Simulation summary

According to r2SCAN+rVV10, the (20-1) surface of Ba2Rh2Sn (C2/c) has an E_surf of 0.82 J/m².
According to r2SCAN meta-GGA, CaLaMgTaO6(10-1) surface (Pc) has an E_surf of 1.44 J/m².
According to r2SCAN meta-GGA, the (110) surface of K2HgSnTe4 (I-42m) has an E_surf of 0.20 J/m².
At the r2SCAN+rVV10 level, the (10-10) surface of LiCl (P63mc) shows an E_surf of 0.32 J/m².
According to r2SCAN meta-GGA, corundum-type Mg4Nb2O9(0001) surface has an E_surf of 1.21 J/m².
According to r2SCAN meta-GGA, Ru5Si3(110) surface (Pbam) has an E_surf of 2.34 J/m².
According to r2SCAN meta-GGA, the (100) surface of Cu2ZnGeTe4 (Pmn21) has an E_surf of 0.37 J/m².
At the r2SCAN meta-GGA level, SrIr2GaSi(001) surface (P4/nmm) shows an E_surf of 1.35 J/m².
At the r2SCAN+rVV10 level, a (100) slab of wakefieldite (YVO4) shows an E_surf of 0.79 J/m².
At the r2SCAN meta-GGA level, the (10-17) surface of Mo4Ru (R-3m) shows an E_surf of 2.97 J/m².
According to r2SCAN meta-GGA, DyFe4Be(0001) surface (P6/mmm) has an E_surf of 1.93 J/m².
At the r2SCAN+D4 level, the (01-18) surface of Ac2Ge2Te (R-3m) shows an E_surf of 0.88 J/m².
According to r2SCAN meta-GGA, the (11-20) surface of Gd6RuBi2 (P-62m) has an E_surf of 0.84 J/m².
At the r2SCAN meta-GGA level, SrMg2UN4(112) surface (I-42m) (remark: perhaps lowered by a distortion) shows an E_surf of 1.02 J/m².
According to r2SCAN meta-GGA, HgIn4Te3(111) surface (P2/c) has an E_surf of 0.25 J/m².
According to r2SCAN+rVV10, La3BiS6(21-34) surface (R-3) has an E_surf of 0.68 J/m².
According to r2SCAN meta-GGA, the (321) surface of Nb6AlSb (Pm-3) has an E_surf of 2.16 J/m².
According to r2SCAN meta-GGA, BaNd2ZnS5(001) surface (I4/mcm) has an E_surf of 0.73 J/m².
At the DFT (PBEsol) level, the (10-17) surface of Y2CH (R-3m) shows an E_surf of 1.06 J/m².
At the r2SCAN meta-GGA level, LaCuSe2(001) surface (P21/c) shows an E_surf of 0.52 J/m².
At the r2SCAN meta-GGA level, CaZnTeS(10-13) surface (P3m1) shows an E_surf of 0.44 J/m².
According to r2SCAN+rVV10, Sc5Rh4Si6(010) surface (Immm) has an E_surf of 1.96 J/m².
According to r2SCAN meta-GGA, Zr2Ga(111) surface (I4/mcm) has an E_surf of 1.92 J/m².
At the r2SCAN meta-GGA level, Fe8Zn(310) surface (I4/mmm) shows an E_surf of 2.32 J/m².
At the r2SCAN meta-GGA level, Ba4PtO6(01-12) surface (R-3c) shows an E_surf of 0.90 J/m².
According to r2SCAN meta-GGA, Zr2NiAl3(11-23) surface (R-3m) has an E_surf of 1.92 J/m².
At the r2SCAN meta-GGA level, ThPt2(001) surface (I4/mmm) shows an E_surf of 1.15 J/m².
According to r2SCAN meta-GGA, the (311) surface of ThAl2 (Fd-3m) has an E_surf of 1.29 J/m².
At the r2SCAN meta-GGA level, ScZrOs2(311) surface (Fm-3m) shows an E_surf of 2.49 J/m².
According to r2SCAN meta-GGA, InNbO3(110) surface (Fd-3m) (remark: perhaps lowered by a distortion) has an E_surf of 0.70 J/m².
At the r2SCAN meta-GGA level, ordered Zr0.8Ti0.2N(001) surface (I4/m) shows an E_surf of 1.52 J/m².
At the r2SCAN+rVV10 level, CuIn5Te8(12-1) surface (C2) shows an E_surf of 0.53 J/m².